| Compound | Symmetry | Case | Method | Remark | Result |
|---|---|---|---|---|---|
| In5 Pt1 | #140 | (1 0 0) slab, t_film = 3.5 Å | r2SCAN | - | average DOS within approximately ±0.2 eV of the Fermi level 0.538 states/eV per atom |
| γ-palladium dichloride | - | nanosheet, 4-layer slab | mTASK | - | EA 5.49 eV |
| Ag1 B1 Ge1 O4 | #82 | - | LAK | - | computed minimum vertical band gap 2.765 eV |
| Ag5 In3 | #65 | point defect Pt_Ag (site 1 of 3), site fraction 1/20 | GAM | doubtful | substitutional energy -0.41 eV |
| SrCu4As2 | P42/mnm | neutral As interstitial, 28-atom cell, from the pure elements | HSE06 | doubtful: it includes the strain energy of another functional's geometry | formation enthalpy 2.84 eV |
| Ga1 Ni2 V1 | #139 | point defect Nb_V, site fraction 1/8 | PBEsol | - | average DOS within approximately ±0.4 eV of the Fermi level 0.992 states/eV per atom |
| Co2 Hf3 Ni1 Si3 | #156 | (11-20) slab, t_film = 7.9 Å | PBEsol | - | average DOS within approximately ±0.2 eV of the Fermi level 0.610 states/eV per atom |
| In3GaP4 | I212121 | neutral P vacancy (next to 2 Ga and 2 In), 32-atom cell | PBEsol | - | mean radial displacement of the defect's first coordination shell (positive outward) -0.122 Å; maximum host-atom displacement 0.730 Å |
| Au3 In1 Sc4 | #166 | - | PBEsol | - | elastic constant C33 174.7 GPa; elastic constant C44 28.52 GPa; Poisson's ratio (Hill) 0.352; polycrystalline longitudinal sound velocity 4.000 km s⁻¹; polycrystalline shear wave velocity 1.913 km s⁻¹; ΘD (elastic) 237.8 K |
| Ba3 Ca1 Mg2 | #123 | neutral point defect Vac_Mg, 24 atoms/cell | r2SCAN+SOC | - | average DOS within approximately ±0.4 eV of the Fermi level 1.158 states/eV per atom |
| Pb5 Se4 Te1 | #139 | (0 0 1) slab, t_film = 15.4 Å | BEEF-vdW | - | E_vac − E_VBM 4.54 eV |
| Ag2 Au1 Ga1 La4 | #166 | (10-10) slab, t_film = 7.6 Å | PBEsol | - | E_vac − EF 3.03 eV |
| Pb3 S4 Sn1 | #11 | (0 1 0) slab, t_film = 8.3 Å | r2SCAN | - | EA 3.16 eV |
| Ag2 S6 Ti1 V2 | #12 | (0 1 0) slab, t_film = 9.9 Å | PBEsol | - | average DOS within approximately ±0.2 eV of the Fermi level 0.416 states/eV per atom |
| Pd1 Ta1 Zn2 | #123 | (1 1 0) slab, t_film = 4.1 Å | PBEsol | - | surface energy 1.78 J/m2 |
| Zr3NbC2N2 | R-3m | - | PBEsol | - | formation enthalpy -1.39 eV per atom |
| SrS2O | Aea2 | - | DSH | - | computed bandgap 3.31 eV |
| In1 Pt1 Sr1 | #189 | (10-10) slab, t_film = 6.6 Å | r2SCAN+SOC | doubtful | average DOS within approximately ±0.2 eV of the Fermi level 0.426 states/eV per atom |
| Al1 Hf1 Mn4 | #216 | neutral point defect Vac_Al, 24-atom supercell, elemental reference states | r2SCAN | doubtful | formation enthalpy 2.13 eV |
| Ca1 Li5 Sn1 Zn5 | #8 | - | AM05 | - | mean atomic volume 16.6 Å³/atom |
| Ag1 Au2 Nb1 | #8 | neutral point defect Au_i, 36 atoms/cell | TM | - | average DOS within approximately ±0.4 eV of the Fermi level 0.499 states/eV per atom |
| Co3 Ru5 | #156 | - | PBEsol | - | net magnetization 0.43 μB per atom |
| Ni5 Sc1 Sn5 Zr4 | #160 | - | r2SCAN+rVV10 | - | average DOS within approximately ±0.4 eV of the Fermi level 0.484 states/eV per atom |
| Lu5 O1 Si3 | #69 | neutral point defect Vac_O, 36 atoms/cell | r2SCAN | - | average DOS within approximately ±0.4 eV of the Fermi level 0.591 states/eV per atom |